Simulation summary

the aqueous cleavage of the In-P bond of In(OH)2(H2O)-PH2 (a cluster model of InP) by HF, 4 further explicit waters, etchant at 1 mol/L, an alternative to the lowest path found, a path on which the metal first binds the new group
functional: r2SCAN-D4/SMD//B3LYP-D4
remark: this method missed its lab check; the metal has fewer neighbors than in many solids, so may react far more easily than its film; the metal may hold too few waters; ωB97M-V's barriers on metals are below measured ones
Gibbs free energy barrier at 25 °C (largest rise from the reactants or any preceding minimum): 78.4 kJ/mol

reaction Si(OH)2F-OH + H2O (Si–O cleavage, aq), extra explicit H2O: 3, medium: pure water, path: associative, not the lowest found
functional: ωB97M-V/SMD//B3LYP-D4
remark: this method missed its lab check; a structure keeps a stray imaginary mode
Gibbs free energy barrier at 25 °C (largest rise from the reactants or any preceding minimum): 61.0 kJ/mol

wet-etch step in which aqueous OH⁻ cleaves Si(OH)3-F at the Si-F bond, +1 explicit H2O, [etchant] = 1 M, associative route
functional: DLPNO-CCSD(T)/CBS//B3LYP-D4 plus ωB97M-V/SMD solvation
remark: this method missed its lab check; with so few waters the barrier may be far off
Gibbs free energy barrier at 25 °C (largest rise from the reactants or any preceding minimum): 48.7 kJ/mol
log10 of the Eyring rate constant per bond (s⁻¹) at 25 °C and 1 M etchant: 4.3

attack of OH⁻, accompanied by N(CH3)4⁺, that cleaves the Ge–Si bond of Ge(SiH3)2(OH)-SiH3 (a molecular model of SiGe) in water, 3 additional explicit water molecules, 1 M preassociated etchant, associative pathway
functional: ωB97M-V/SMD//B3LYP-D4
remark: this method missed its lab check; ωB97M-V's barriers for Ge and SiGe are far above those from measured etch rates
Gibbs free energy barrier at 25 °C (largest rise from the reactants or any preceding minimum): 84.2 kJ/mol
common logarithm of the transition-state theory (TST) rate per bond per second with 1 molar pre-associated etchant at 25 °C: -2.0